Al3As2CuSe2 in P-4m2, antimony at the arsenic position, 1 out of 8 by GW (G0W0@r2SCAN) -> theoretical widest band gap in the vicinity of the Fermi level 1.444 eV, theoretical energy of the lowest unoccupied state relative to the highest occupied state 1.444 eV
FrGaS2 in C2/c, (001) surface plane, 8.2-Å-thick slab by r2SCAN meta-GGA -> CBM depth below vacuum 2.4 eV
RhTi7 in Immm, (100) surface plane, 4.6-Å-thick slab by r2SCAN meta-GGA -> work function 3.5 eV
La2Au2Ga in P4/mbm by PET-MAD-S 1.6 (machine-learned potential) -> minimum optical phonon frequency ω_min at the Γ point (imaginary modes negative) 27.74 cm-1
CrI3, Ti substituting for Cr in a sheet, 1 in 8 by HSE06 hybrid DFT -> theoretical energy of the lowest unoccupied state relative to the highest occupied state 2.067 eV, total spin magnetic moment of the cell 22 μB, max. atomic spin moment m_s 3.305 μB
CaO3Sn2 in Pnma, 2D sheet, 2-layer slab by MS0 -> CBM depth below vacuum 3.1 eV
Mg4Pt5Ti in P4/mmm by r2SCAN meta-GGA -> enthalpy of formation -0.9 eV per atom
BiS18Sb3Si6 in P3 by r2SCAN meta-GGA (remark: doubtful: the cell and its end members may not have kept one structure) -> Bi2Si3S9–Sb2Si3S9 mixing energy (P63/m endmembers as reference) 1.019 meV/atom
Al3Ga3N2P4 in Pm, germanium at the gallium position (next to 3 N), 1 out of 6 by DFT (PBEsol) -> energy of substitution 1.5 eV
A15 AuNb3 by r2SCAN meta-GGA -> DOS within ~0.4 eV of E_F 1.152 states/eV per atom
HfAgCuIn in F-43m, (110) surface, 11.5 Å film by HSE06 hybrid DFT -> work function 4.5 eV
MgN2Zr in I4_1/amd, (101) surface plane, 4.0-Å-thick slab by DFT (PBEsol) -> theoretical band gap 1.9 eV